Formula	Space group	Case	experimental value	Theory	Remark	Result
sodium lanthanum oxide(1 1 0) slab	I4_1/amd	d_slab = 10.2 Å	-	PBE	-	ionization potential 3.5 eV
Al2PAs	Cm	neutral P vacancy (site 1 of 3), 36-atom cell, from the pure elements	-	PBE	doubtful	energy of formation 4.2 eV
Hf2CSi	Imm2	-	-	r2SCAN	-	lattice parameter a 3.106 angstrom; lattice parameter b 7.551 angstrom; c lattice constant 4.954 angstrom; density ρ 11.35 g/cm^3; average nearest-neighbor distance ⟨d_NN⟩ 2.242 angstrom; minimum interatomic distance 2.029 angstrom
In2S2Se	C2	point defect Br_S (site 1 of 3), doped with 12.5% bromine	-	PBE	-	lattice parameter a 11.91 angstrom; lattice parameter b 6.843 angstrom; c lattice constant 7.219 angstrom; ⟨d_NN⟩ (dopant site, 4-fold coordination) 3.018 angstrom; change in average atomic volume 4.255 %
B6C3SeS2	-	neutral point defect Se_S in a sheet, cell size N_atoms = 36	-	HSE06	doubtful	EA 3.2 eV
InGaB2N4	I-4	neutral In-on-B antisite (site 2 of 2), 32-atom cell	-	WC	-	theoretical max. energy gap near E_F 2.416 eV; theoretical electronic gap between occupied and empty levels 2.416 eV
TiMo3S8	P-6m2	Nb substituting for Mo (site 2 of 2), 16.7% Nb	-	r2SCAN	-	mean density of states in a window of roughly ±0.4 eV centred on E_F 0.212 states/eV per atom
CaMnCoP2	I-4m2	-	-	PET-OMat-S (machine-learned potential)	without LO-TO splitting	highest Γ-point phonon frequency 417 cm-1
Al6WO12	R-3	-	-	PBE	-	atomic volume 9 Å³/atom
C14 Mg2Y	P63/mmc	(10-10) surface, 5.2 Å film	-	r2SCAN	doubtful: it includes the strain energy of another functional's geometry	specific surface energy 1.0 J m-2
WMoRu6	P-6m2	point defect Ag_Ru (site 1 of 2), doped with 8.33% silver	-	PBEsol	-	mean density of states in a window of roughly ±0.4 eV centred on E_F 0.825 states/eV per atom
kyanite (Al2SiO5)	P-1	neutral point defect V_Al (site 3 of 4), relative to the pure elements, supercell of 32 atoms	-	PBEsol	-	energy of formation 12.9 eV
TiCoNi2Al2	Amm2	neutral point defect V_Al (next to 4 Al, 4 Co, 4 Ni and 2 Ti), cell size N_atoms = 24	-	PBE	-	mean density of states in a window of roughly ±0.4 eV centred on E_F 0.700 states/eV per atom
aluminium phosphide(0001) slab	R-3m	d_slab = 6.6 Å	bulk AlP (F-43m): smallest direct gap = 3.62 eV	revTPSS	-	theoretical direct band gap 2.710 eV
In2SeS	R3m	two-dimensional (2D) nanosheet, number of layers: 1	-	LDA	doubtful	ionization potential 6.5 eV
Sn2SSe	P21/m	sheet, 1 layer	-	rev-vdW-DF2	-	ΔH_f -0.5 eV per atom
HfMoP2	Imm2	-	-	PET-MAD-S 1.6 (machine-learned potential)	-	G_H 102.6 GPa; Hill Young's modulus E_H 252.3 GPa; VRH Poisson's ratio 0.230; longitudinal sound speed in the polycrystalline material 5.787 km/s; S-wave velocity of the polycrystalline material 3.428 km/s; Debye temperature from elastic constants 448.6 K
SnGe5	P3m1	neutral point defect V_Sn, supercell of 24 atoms, under germanium-rich conditions	-	r2SCAN	-	energy of formation 2.7 eV
rutile MnF2	P42/mnm	Fe substituting for Mn, 1 in 8	-	PBEsol+U	-	M_tot per cell 1 μ_B; largest on-site spin moment 4.673 μ_B
L11 NiCu	-	neutral point defect H_i, cell size N_atoms = 32	-	r2SCAN	doubtful	DOS spin polarization near E_F -36.41 %
ZnS	Cm	neutral S-on-Zn antisite (site 5 of 5), 30-atom cell	-	r2SCAN	-	mean outward displacement of first-shell atoms from the defect site 0.132 angstrom; maximum change in position of a host atom 0.235 angstrom
InGaSe2	P-3m1	-	-	LDA	doubtful: it includes the strain energy of another functional's geometry	ΔH_f -0.5 eV per atom
Cd2Zn2Se3Te	Cm	(010) surface, 6.3 Å film	-	PBE0@PBE	-	EA 3.2 eV
SnPtS2Se2	C2/m	two-dimensional (2D) nanosheet, 2L	-	HSE06@PBE	-	theoretical E_g 1.2 eV
In4Ga2P3As3	P1	neutral point defect As_P (site 3 of 3), cell size N_atoms = 24	-	HSE06	-	theoretical max. energy gap near E_F 0.878 eV; theoretical electronic gap between occupied and empty levels 0.878 eV
tetragonal PTO	P4mm	point defect Cl_O (next to 1 Ti), substituted fraction x = 1/18	-	PBEsol	-	lattice parameter a 3.867 angstrom; c lattice constant 4.500 angstrom; average distance from the dopant site to its nearest neighbor 2.399 angstrom; change in average atomic volume 6.354 %
CdHgTe2	R3m	point defect In_Cd, doped with 14.3% indium	-	WC	-	theoretical electronic gap between occupied and empty levels 0.000 eV
WMo3Co4	P-6m2	-	-	PBEsol	doubtful	mean density of states in a window of roughly ±0.4 eV centred on E_F 1.146 states/eV per atom; largest on-site spin moment 0.527 μ_B
MgCdAl2Ga2O8	Imm2	-	-	MACE-MPA-0+D3(BJ) (machine-learned potential)	-	bulk modulus B_0 172 GPa
In4SbP3	P-43m	-	-	MACE-MPA-0+D3(BJ) (machine-learned potential)	-	longitudinal sound speed in the polycrystalline material 4.355 km/s; S-wave velocity of the polycrystalline material 2.161 km/s; Debye temperature from elastic constants 237.9 K
calcium diazenide	I4/mmm	point defect B_N, substituted fraction x = 1/16	-	MS2	-	mean density of states in a window of roughly ±0.4 eV centred on E_F 0.443 states/eV per atom
ZrTi2N3(0 0 1) slab	Immm	d_slab = 18.6 Å	-	PET-MAD-S 1.6 (machine-learned potential)	-	specific surface energy 3.1 J m-2